splitting of the silicon model compound SiH₂F-SiH₃ at the Si-Si bond by the OH⁻ anion in water, 3 further explicit waters, etchant at 1 mol/L, associative path / ωB97M-V/SMD//B3LYP-D4 (remark: this method missed its lab check; rough, as its top isn't a saddle) / Gibbs energy barrier at 25 °C (largest rise from the reactants or any minimum reached first) 31.7 kJ/mol / log10 of the Eyring rate per bond in s⁻¹ (25 °C, 1 mol/L of etchant) 7.2 / log10 of the second-order Eyring rate constant per bond in L mol⁻¹ s⁻¹ (25 °C, dilute limit) 7.2
hydroxylated α-cristobalite SiO₂(101) (single silanols, 4.9 OH/nm²), band of the O-H stretch of OH bonded to Hf (the lower in wavenumber of 2 such; one mode per cell) at the reacting site before the step O-HfCl(OH)2* + H2O → O-Hf(OH)3* + HCl (earlier: HfCl4 binds at O-H and loses Cl as HCl, then H2O replaces the grafted group's Cl with OH, releasing HCl (twice)), 1.6 nm² cell / PBEsol / mean length of the stretching bonds 0.973 Å
CaF2 (Fm-3m), interstitial F, net spin 0 μB at charge +1 and 1 μB at charge 0 / DD-r2SCAN (remark: the spin is unsure; may be a broken-symmetry spin state; one vibration describes it poorly; such values missed their lab check) / effective phonon energy (charge +1, along the +1/0 configuration coordinate) 26 meV / Huang Rhys factor (charge 0, from the geometry of charge +1) 130 / effective phonon energy (charge 0, along the +1/0 configuration coordinate) 25 meV / emission width at 0 K (electron capture at charge +1) 0.57 eV
gas-phase reaction Nb(CH₃)₃Cl₂ + HI → Nb(CH₃)₃ClI + HCl / transition-state theory with Eckart tunneling on ωB97M-V//ωB97X-D3(BJ) (remark: this method missed its lab check on rates) / log10 of the rate constant in cm³ molecule⁻¹ s⁻¹ (100 °C, high-pressure limit) -22.5 / log10 of the rate constant in cm³ molecule⁻¹ s⁻¹ (200 °C, high-pressure limit) -20.6 / log10 of the rate constant in cm³ molecule⁻¹ s⁻¹ (300 °C, high-pressure limit) -19.3 / log10 of the rate constant in cm³ molecule⁻¹ s⁻¹ (400 °C, high-pressure limit) -18.3
crystalline BP (F-43m) containing 3.12 Sn_B impurities per hundred B sites (1.3×10²¹ cm⁻³), periodic array of neutral dopants, at the undoped r2SCAN lattice, no spin-orbit coupling / r2SCAN (remark: not checked against measurements) / number of free electrons per dopant 1
Mo(CO)6 adsorbed on bare β-Si3N4(0001), coverage 0.67 per nm², intact / r2SCAN+rVV10 (remark: the surface is metastable, as it has a lower form; at best metastable, as a reacted form is lower in r2SCAN+rVV10) / shortest bond from adsorbate Mo to surface Si 2.56 Å / shortest bond from adsorbate O to surface Si 1.69 Å / shortest bond from adsorbate C to surface N 1.34 Å / largest change in C-O bond length on adsorption 0.232 Å / largest change in Mo-C bond length on adsorption 0.168 Å
In3AlAs4 (P-43m), Sr on Al's site, an ordered alloy, in the growth that favours it most, with chemical potentials relative to the elements of -2.61 eV for Sr and -1.1 eV for Al / r2SCAN+rVV10 with HSE06 band edges + a polaron self-interaction correction (remark: not converged with the cell's size; not checked against measurements) / formation energy with Fermi level at valence band top (charge 0) 2.31 eV
hydroxylated α-Al₂O₃(0001) surface with 15.3 bridging OH groups per nm², band of the rock of CH2 bonded to C and Ru (mixed with the twist of CH2 bonded to C and Ru; rock of CH3 bonded to C; the highest in wavenumber of 3 such; one mode per cell) at the reacting site after the step Ru(dmbd)(CO)3 → Ru(dmbd)(CO)2* + CO (dmbd = 2,3-dimethylbutadiene), 1.4 nm² cell / r2SCAN+rVV10 (remark: not checked against measurements; the product may have lower forms) / infrared intensity (per cell, field normal to the surface) 0.0 km/mol
bare Ru(0001), Si atom (in C3H9Si; bonded to 3 C, and to 3 Ru of the surface) of the adsorbed product of the step SiMe3(NMe2) → SiMe3* + NMe2*, coverage 0.99 per nm² / r2SCAN+rVV10 (remark: the product may have lower forms) / shortest bond length Si-C 1.89 Å / longest bond length Si-C 1.93 Å / shortest bond length Si-Ru (to the surface) 2.43 Å / longest bond length Si-Ru (to the surface) 2.66 Å / height above the adsorbate-free surface's top heavy atom 2.1 Å
amorphous gallium-zinc oxide (1:1 Ga:Zn), Zn atom (bonded to 4 O; 3.96 Å from the defect) at an O vacancy holding one H (charge +1; as H on metal; the missing O was bonded to 2 Ga and 2 Zn; nearest metals Ga at 1.8 Å, Ga at 2.1 Å, Zn at 2.4 Å, Zn at 2.4 Å and Zn at 3.5 Å) / LAK on r2SCAN geometries (remark: such values missed their lab check; a learned potential made the glass) / quadrupole coupling C_Q of ⁶⁷Zn 13.7 MHz
BCl₂/Rh(100) / r2SCAN+rVV10//rev-vdW-DF2 (remark: the same calculation in rev-vdW-DF2 missed its lab check; some starts fell apart, so it may be short-lived) / formation energy (against HCl(g), BH3(g) and H2(g)) -3.77 eV
pre-reaction complex of the gas-phase silylation CoCl₂ + SiHCl₃ → Co(SiCl₃)Cl + HCl, quartet / r2SCAN-D4//ωB97X-D3(BJ) (remark: not checked against measurements) / enthalpy at 298 K relative to the separated reactants -27.9 kJ/mol